## gas-phase dissociative electron attachment e⁻ + La(OH)(OiPr)2 → La(OiPr)2⁻ + OH
ωB97M-V//ωB97X-D3(BJ) results
remark: not checked against measurements
minimum energy thermochemically required for the reaction at 0 K: 4.53 eV

## the gas-phase dissociative ionization e⁻ + W(PF3)4 → W(PF3)3 + PF3⁺ + 2 e⁻
ωB97M-V//ωB97X-D3(BJ) results
remark: not checked against measurements
minimum energy thermochemically required for the reaction at 0 K: 13.16 eV

## the gas-phase dissociative ionization e⁻ + Sb(NCO)3 → Sb(NCO)2 + NCO⁺ + 2 e⁻
B2GP-PLYP-D3(BJ)//ωB97X-D3(BJ) results
remark: not checked against measurements
minimum energy thermochemically required for the reaction at 0 K: 15.21 eV

## gas-phase dissociative ionization e⁻ + GaBr3(OMe2) → GaBr3 + Me2O⁺ + 2 e⁻
CCSD(T)//ωB97X-D3(BJ) results
remark: not checked against measurements
minimum energy thermochemically required for the reaction at 0 K: 10.96 eV

## gas-phase ion-pair formation e⁻ + Fe(dmbd)(CO)3 → Fe(dmbd)(CO)2⁻ + CO⁺ + e⁻, dmbd: 2,3-dimethylbutadiene
PBE0-D3(BJ)//ωB97X-D3(BJ) results
remark: not checked against measurements; the double hybrid and the other functionals disagree
minimum energy thermochemically required for the reaction at 0 K: 14.22 eV

## gas-phase dissociative electron attachment e⁻ + CoF(iPr-amd) → CoF⁻ + iPr-amd, iPr-amd: N,N'-diisopropylacetamidinato
B2GP-PLYP-D3(BJ)//ωB97X-D3(BJ) results
remark: not checked against measurements
minimum energy thermochemically required for the reaction at 0 K: 2.84 eV

## dissociative (e,2e) reaction of gas-phase TaF5(PH3) leading to neutral TaF4(PH3) and the F⁺ ion
CCSD(T)//ωB97X-D3(BJ) results
remark: not checked against measurements
minimum energy thermochemically required for the reaction at 0 K: 23.55 eV

## gas-phase dissociative electron attachment e⁻ + SnH3(OSiMe3) → SnH2(OSiMe3)⁻ + H
CCSD(T)//ωB97X-D3(BJ) results
remark: not checked against measurements
minimum energy thermochemically required for the reaction at 0 K: 0.78 eV

## gas-phase dissociative ionization e⁻ + MoOCl(NEtMe) → MoO(NEtMe) + Cl⁺ + 2 e⁻
CCSD(T)//ωB97X-D3(BJ) results
remark: not checked against measurements; some of this molecule's thresholds have a large triples correction; a ground state's spin is unsure
minimum energy thermochemically required for the reaction at 0 K: 17.31 eV

## gas-phase dissociative ionization e⁻ + ScEt2(OH) → ScEt(OH)⁺ + C2H5 + 2 e⁻
PBE0-D3(BJ)//ωB97X-D3(BJ) results
remark: not checked against measurements
minimum energy thermochemically required for the reaction at 0 K: 8.29 eV

## gas-phase dissociative electron attachment e⁻ + BH(iPr)2 → B(iPr)2 + H⁻
PBE0-D3(BJ)//ωB97X-D3(BJ) results
remark: not checked against measurements
minimum energy thermochemically required for the reaction at 0 K: 3.65 eV

## gas-phase dissociative ionization e⁻ + Ta(NtBu)(NH2) → Ta(NtBu)⁺ + NH2 + 2 e⁻
CCSD(T)//ωB97X-D3(BJ) results
remark: not checked against measurements; spin-contaminated; a ground state's spin is unsure
minimum energy thermochemically required for the reaction at 0 K: 11.06 eV

## the gas-phase dissociative electron attachment e⁻ + MnCl(CO)3 → Mn(CO)3 + Cl⁻
CCSD(T)//ωB97X-D3(BJ) results
remark: not checked against measurements; some of this molecule's thresholds have a large triples correction; spin-contaminated
minimum energy thermochemically required for the reaction at 0 K: 1.04 eV

## gas-phase dissociative electron attachment e⁻ + Hnacnac → CH3NHC(CH2)CHC(CH3)NCH3 + H⁻, parent molecule: N,N'-dimethyl-2,4-pentanediimine (enamine)
CCSD(T)//ωB97X-D3(BJ) results
remark: not checked against measurements
minimum energy thermochemically required for the reaction at 0 K: 3.01 eV

## gas-phase dissociative ionization e⁻ + RuCpH(CO) → RuCp(CO)⁺ + H + 2 e⁻
CCSD(T)//ωB97X-D3(BJ) results
remark: not checked against measurements; some of this molecule's thresholds have a large triples correction
minimum energy thermochemically required for the reaction at 0 K: 9.43 eV

## the gas-phase dissociative ionization e⁻ + TeCl(NHtBu) → TeCl⁺ + NHtBu + 2 e⁻
B2GP-PLYP-D3(BJ)//ωB97X-D3(BJ) results
remark: not checked against measurements
minimum energy thermochemically required for the reaction at 0 K: 11.10 eV